crystal & system & functional & remark & result \\
\hline
a-SiO$_2$ (4.1 OH/nm²) & etch step (*O)3Si(OH) + HCOOH(g) → (*O)2Si(OCHO)(OH) + *OH (HCOOH breaking the Si-O back bond), at the Si that starts bonded to O at 1.59, O at 1.62, O at 1.64 and O at 1.65 Å, whose 1.62 Å bond breaks, 1.45 nm² cell & transition-state theory on HSE06-D3(BJ)//r2SCAN+rVV10 with a ωB97M-V cluster correction & r2SCAN+rVV10 missed its lab check on barriers; one patch of a glass that a learned potential made; one site of one small amorphous model; the saddle may be that of another motion; the surface is metastable, as it has a lower form & log₁₀ of the barrier-crossing rate (s⁻¹ per free site) from the gas phase at 250 °C and 1 Torr -4.7; log₁₀ of the barrier-crossing rate (s⁻¹ per free site) from the gas phase at 600 °C and 1 Torr -2.2; log10 of the rate constant in s⁻¹ for reaction from the adsorbed state at 25 °C -11.5; log10 of the rate constant in s⁻¹ for reaction from the adsorbed state at 250 °C -1.3; log10 of the rate constant in s⁻¹ for reaction from the adsorbed state at 600 °C 4.2 \\
otherwise H-covered Si(001)-2×1 & reaction SiH3CH3(g) → SiH2CH3* + H* (dissociative adsorption) at neighbouring atoms of two dimers in one row (bare Si and bare Si), 2.36 nm² cell & transition-state theory on r2SCAN+rVV10 & this method missed its lab check on barriers & log10 r (r in s⁻¹ per free site), from the gas phase at 1 Torr and 400 °C 3.2; log10 r (r in s⁻¹ per free site), from the gas phase at 1 Torr and 600 °C 3.0; log10 r (r in s⁻¹ per free site), from the gas phase at 1 Torr and 800 °C 2.9; log10 r (r in s⁻¹ per free site), from the gas phase at 1 Torr and 1000 °C 2.9; log10 of the rate constant in s⁻¹ from the adsorbed state at 400 °C 11.7; log10 of the rate constant in s⁻¹ from the adsorbed state at 600 °C 11.8 \\
(100)-(2×1) Si$_{0.5}$Ge$_{0.5}$ with one H on each dimer atom & etch step (*Ge)2(*SiH)GeH + HF(g) → (*Ge)2GeHF + *SiH2 (HF breaking the Ge-Si dimer bond), 1.22 nm² cell & transition-state theory on ωB97M-V//r2SCAN+rVV10 & r2SCAN+rVV10 missed its lab check on barriers; one random arrangement of the alloy & log10 r (r in s⁻¹ per free site) from the gas phase at 1 Torr, 25 °C -22.7; log10 r (r in s⁻¹ per free site) from the gas phase at 1 Torr, 250 °C -11.4; log10 r (r in s⁻¹ per free site) from the gas phase at 1 Torr, 600 °C -5.4; log10 of the rate constant (s⁻¹) from the adsorbed state at 25 °C -15.8 \\
otherwise hydrogen-covered 4H-SiC(000$\bar{1}$) & reaction SiH2Cl2(g) → SiH2Cl* + Cl* (dissociative adsorption) at two neighbouring top atoms (bare C and bare C), 0.98 nm² cell & transition-state theory on RPBE//r2SCAN+rVV10 & r2SCAN+rVV10 missed its lab check on barriers; a barrierless path may exist; a spin crossing wasn't calculated; its electronic state is in doubt & log10 r (r in s⁻¹ per free site), from the gas phase at 1 Torr and 1100 °C -0.7; log10 r (r in s⁻¹ per free site), from the gas phase at 1 Torr and 1350 °C -0.2; log10 r (r in s⁻¹ per free site), from the gas phase at 1 Torr and 1600 °C 0.3 \\